Calculated properties

The reaction ZnCl2* + DME(g) → ZnCl2(DME)* (DME = 1,2-dimethoxyethane) at a top Zn atom (originally bonded to 3 O) on unmodified (10-10) surface of B4-type (wurtzite) ZnO (simulation cell with a 1.34 nm² cross-section parallel to the surface) was studied in rev-vdW-DF2//r2SCAN+rVV10 (remark: not checked against measurements; a state may be metastable), where its ΔE of ligand uptake equals -1.14 eV.

Th3P4-type La3Te4 (structure optimized with r2SCAN) was studied in r2SCAN+SOC + Boltzmann transport with a constant mean free path (remark: the same calculation in r2SCAN missed its lab check; without dispersion, so weakly bound layers or chains may lie too far apart), where its normal Hall coefficient at 295 K (low field, negative for n-type conduction) equals -13.2 ×10⁻¹⁰ m³/C.

Within TASK, a near-interface carbon interstitial in SiO2/4H-SiC(1-100) (0.9 Å into the 4H-SiC from interface 1, bonded to 3 C at charge +2, bonded to 3 C + 1 Si at charge -4) (remark: one site in one model; includes a wider rearrangement of the stack; the defect moves or rebonds away from this site; the same calculation in HSE06 missed its lab check) is found to have an effective correlation energy U for defect charge q = +1 of 1.35 eV and an effective correlation energy U for defect charge q = 0 of 1.12 eV.

Within harmonic transition-state theory on r2SCAN+rVV10//rev-vdW-DF2, the reaction MoHCp2* → MoH(Cp)* + (Cp)* on Si-terminated tetragonal MoSi2(112) (remark: the same calculation in rev-vdW-DF2 missed its lab check on barriers) is found to have a log10 of the rate constant of the forward reaction in s⁻¹ at 200 °C of 2.1, a log10 of the rate constant of the forward reaction in s⁻¹ at 300 °C of 4.0 and a log10 of the rate constant of the forward reaction in s⁻¹ at 400 °C of 5.4.